{"formula": "SiCl2CH3* → SiClCH3* + Cl* on the Si-terminated TaSi2(10-12) surface", "xc": "r2SCAN+rVV10//rev-vdW-DF2", "remark": "not checked against measurements", "reaction energy (each species adsorbed separately) [eV]": -0.41}
{"formula": "amorphous multicomponent oxide with In, Ga and Zn cations in a mole ratio of 3:2:1", "case": "Ga atom (bonded to 5 O; 3.68 Å from the defect) at interstitial H (charge -1; as H on metal; nearest metals In at 1.9 Å, In at 1.9 Å, Zn at 2.7 Å, In at 3.2 Å and In at 3.3 Å)", "xc": "DFT (r2SCAN)", "remark": "such values missed their lab check; a learned potential made the glass; usually not the lowest form at this charge", "quadrupole coupling C_Q of ⁷¹Ga [MHz]": -16.2, "field-gradient asymmetry η": 0.56}
{"formula": "isolated Si⁰–Ir⁰ atom pair", "case": "head-on impact, CM-frame energies, lowest electronic state obtained", "xc": "scalar-relativistic LDA", "remark": "not checked against measurements; lacks spin-orbit coupling, which matters here", "distance of closest approach (at 1 eV) [Å]": 1.561, "distance of closest approach (at 3 eV) [Å]": 1.520, "distance of closest approach (at 10 eV) [Å]": 1.416, "distance of closest approach (at 30 eV) [Å]": 1.253, "distance of closest approach (at 100 eV) [Å]": 1.025, "distance of closest approach (at 300 eV) [Å]": 0.801}
{"formula": "Rh", "sg": "Fm-3m", "case": "freestanding nanowire (growth direction [111], diameter 1.06 nm), 42 atoms/cell, 300 K, I ∥ wire axis", "xc": "DFT (r2SCAN)", "remark": "not checked against measurements; magnetic here, unlike the bulk, perhaps spuriously; functionals differ widely on its moments; the k-mesh may miscount a channel", "ballistic conductance (Fermi level shifted by -0.2 eV) [G₀]": 5.86, "ballistic conductance (Fermi level shifted by -0.1 eV) [G₀]": 6.23, "ballistic conductance (Fermi level shifted by +0.1 eV) [G₀]": 5.72, "ballistic conductance (Fermi level shifted by +0.2 eV) [G₀]": 4.77}
{"formula": "gas-phase dissociation Ni(MeCp)H⁺ → Ni(MeCp) + H⁺", "xc": "ωB97M-V//ωB97X-D3(BJ)", "remark": "not checked against measurements", "dissociation energy at 0 K [eV]": 8.61}
{"formula": "Ca and Sn co-doped wurtzite GaN (16.7% and 16.7% of cation sites, respectively)", "case": "unstressed single-domain crystal, disorder represented by a single Ga32Ca8Sn8N48 quasirandom cell", "xc": "r2SCAN+rVV10", "remark": "this method missed its lab check", "piezoelectric constant d33 [pm/V]": 7.0, "piezoelectric constant d31 [pm/V]": -3.2, "piezoelectric constant d15 [pm/V]": -5.3, "piezoelectric constant d33,f of a clamped film (along c) [pm/V]": 4.44}
{"formula": "SiO2/Al0.25Ga0.75N stack with interfaces on the polar Al0.25Ga0.75N faces", "case": "Al atom (bonded to 4 N at 1.88 to 1.93 Å; 1.4 Å into the Al0.25Ga0.75N from the interface at the N face (000-1) of Al0.25Ga0.75N) in a stack", "xc": "hybrid DFT (HSE06)", "remark": "one small model of the interface", "intrinsic-atomic-orbital (IAO) charge of Al (ground state) [e]": 1.07}
{"formula": "reaction MgI2(g) → MgI(g) + I(g)", "xc": "ωB97M-V//ωB97X-D3(BJ)", "remark": "not checked against measurements", "bond dissociation energy at 0 K [eV]": 3.36}
{"formula": "IrAl (CsCl prototype), Σ3 (112)[1-10] symmetric tilt grain boundary, Cu on Ir site", "case": "area per solute atom of 0.88 nm²", "xc": "DFT (r2SCAN)", "remark": "not checked against measurements", "Rice-Wang change in the work of separation per solute atom (negative if embrittling) (solute at its most stable site on either fracture surface) [eV]": -0.41, "change in the work of separation per area (solute at its most stable site on either fracture surface) [J/m²]": -0.07, "free-surface segregation energy from a substitutional site in bulk IrAl (negative if bound) (solute at its most stable site on either fracture surface) [eV]": -0.95}
{"formula": "bare GaN(10-10)", "case": "surface Ga atom (bonded to 3 N, and to O of the adsorbate; level with the adsorbate-free surface's top heavy atom; Ga-N 1.85 to 1.96 Å, Ga-adsorbate O 1.90 Å) beside reacted acetylacetone (enol) (split into C5H7O2 (on Ga) and H (on N)), coverage 1.01 per nm²", "xc": "PBEsol ΔSCF on r2SCAN+rVV10 geometries", "remark": "its lab check passed, but had no case like this; other products may be lower", "core-level Ga 2p3/2 binding-energy shift (relative to the substrate's own line) [eV]": 0.14}
{"formula": "H_i near the a-HfO2/a-InGa3Zn2O8 interface", "case": "depth of 3.4 Å in amorphous HfO2 from interface 2, 1 O neighbor(s) in charge state +1, 2 Hf neighbor(s) in charge state -1", "xc": "hybrid DFT (HSE06)", "remark": "one site in one model; one charge is only metastable; this method missed its lab check", "transition level above valence band of amorphous InGa3Zn2O8 (+1/0) [eV]": 5.27, "transition level below conduction band of amorphous InGa3Zn2O8 (+1/0) [eV]": -2.41, "transition level above valence band of amorphous HfO2 (+1/0) [eV]": 5.19, "transition level below conduction band of amorphous HfO2 (+1/0) [eV]": 0.37, "transition level above valence band of amorphous InGa3Zn2O8 (+1/-1) [eV]": 3.65, "transition level below conduction band of amorphous InGa3Zn2O8 (+1/-1) [eV]": -0.79}
{"formula": "bare (0001) facet of β-phase Si3N4", "case": "band of the C-H stretch of CH3 bonded to N (the highest in wavenumber of 3 such; one mode per cell) at the reacting site after the step Hf(NEtMe)4 → Hf(NEtMe)3* + NEtMe*, computational cell 1.5 nm² in area", "xc": "r2SCAN+rVV10", "remark": "the product may have lower forms", "mean length of the stretching bonds [Å]": 1.088, "Cartesian force constant between the bond's two atoms (along the bond) [eV/Å²]": 30.9}
{"formula": "C at the Σ27 (115)[1-10] symmetric tilt grain boundary in fcc Cu", "case": "interstitial impurity, 1.0 impurity atoms per nm²", "xc": "DFT (r2SCAN)", "remark": "may depend on the cell's size", "shortest C-Cu distance [Å]": 1.96, "Bader charge of the C solute [e]": -1.04, "expansion normal to the boundary, relative to the clean one [Å]": 0.04}
{"formula": "methylated amorphous SiO2 (a model of SiOCH), with 2.8 Si-CH3 and 1.4 OH per nm²", "case": "H2O adsorbed on a full inhibitor layer of acetic acid (bound by AcOH + OH* → C2H3O2* + H2O; 0.7 per nm²), 1.45 nm² cell", "xc": "optB88-vdW//r2SCAN+rVV10", "remark": "r2SCAN+rVV10 missed its lab check on layers' densities and losses; one patch of a glass that a learned potential made; the slab may have a lower form", "molecular adsorption energy (negative if bound) [eV]": -0.54}
{"formula": "the gas-phase ion-pair formation e⁻ + SnH2(OMe) → SnH(OMe)⁺ + H⁻ + e⁻", "xc": "ωB97M-V//ωB97X-D3(BJ)", "remark": "not checked against measurements", "thermochemical threshold energy at 0 K [eV]": 9.31}
{"formula": "glassy InGaZnO4", "case": "In atom (bonded to 5 O; 2.75 Å from the defect) at interstitial H (charge -1; as H on metal; nearest metals In at 1.8 Å, Zn at 2.0 Å, In at 2.2 Å, In at 2.7 Å and Zn at 2.8 Å)", "xc": "DFT (r2SCAN)", "remark": "not checked against measurements; a learned potential made the glass; usually not the lowest form at this charge; without the cell's charged background, about 0.2 eV higher per unit of positive charge; with the core hole its sign may differ", "initial-state In 1s binding-energy shift (relative to its element's mean in the defect-free film) [eV]": -0.15, "initial-state In 1s binding-energy shift (relative to the same atom without the defect) [eV]": 0.05}